Computed values

Within DFT (PBEsol), MnFe$_{2}$Co$_{2}$ in C2/m, monoclinic is found to have an average DOS within approximately ±0.2 eV of the Fermi level of 0.990 states/eV per atom, a spin polarisation in the vicinity of the Fermi level of 13.29 % and a largest on-site spin moment of 2.459 μ_B.
Within PW91, PdNiGe2 in P21/m is found to have an average DOS within approximately ±0.2 eV of the Fermi level of 0.348 states/eV per atom.
Within DFT (PBEsol), fcc Ti(001) (10.1 Å thick) is found to have an average DOS within approximately ±0.2 eV of the Fermi level of 1.930 states/eV per atom.
Within r2SCAN meta-GGA, TiNbGeSi$_{3}$(100) in C2, monoclinic (4.2 Å thick) is found to have an average DOS within approximately ±0.2 eV of the Fermi level of 0.445 states/eV per atom.
Within DFT-LDA, the (110) surface of MoSi2-type Hf2Cu in I4/mmm (8.8 Å film) is found to have an average DOS within approximately ±0.2 eV of the Fermi level of 1.173 states/eV per atom.
Within DFT (PBE), Ru$_{3}$Ga(0001) in P6$_{3}$/mmc, hexagonal (10.8 Å thick) is found to have an average DOS within approximately ±0.2 eV of the Fermi level of 1.298 states/eV per atom.
WPb$_{2}$ in P6$_{2}$22, hexagonal was studied in DFT (PBE), where its average DOS within approximately ±0.2 eV of the Fermi level equals 0.703 states/eV per atom.
Within DFT (PBEsol), MnCoSb$_{4}$ in P2/m, monoclinic is found to have an average DOS within approximately ±0.2 eV of the Fermi level of 0.483 states/eV per atom, a spin polarisation in the vicinity of the Fermi level of -35.33 %, a VRH shear modulus G of 59.31 GPa, a VRH Young's modulus of 146.1 GPa and a largest on-site spin moment of 2.042 μ_B.
Within PBE+D3(BJ), a sheet of NbSnPtS$_{6}$ in Cm, monoclinic (1-layer slab) is found to have an average DOS within approximately ±0.2 eV of the Fermi level of 0.352 states/eV per atom.
Within DFT (PBE), RuNi$_{3}$N in C2/m, monoclinic is found to have an average DOS within approximately ±0.2 eV of the Fermi level of 0.801 states/eV per atom.
CsCl-type RuAl(110) (10.5 Å thick) was studied in DFT (PBE), where its average DOS within approximately ±0.2 eV of the Fermi level equals 0.970 states/eV per atom.
LiZn3 in P63/mmc was studied in r2SCAN meta-GGA, where its average DOS within approximately ±0.2 eV of the Fermi level equals 0.230 states/eV per atom.